## monoclinic HfO2 (space group P21/c), S_O–Ta_Hf center
r²SCAN results
remark: the host may rearrange around S_O–Ta_Hf(+7); S_O–Ta_Hf(+7) may not be converged; the host may rearrange around S_O(+6); S_O(+6) may not be converged; a level of S_O–Ta_Hf may be missing
complex binding energy (S_O•••••• + Ta_Hf• -> (S_O-Ta_Hf)•••••••, positive means attraction): -1.15 eV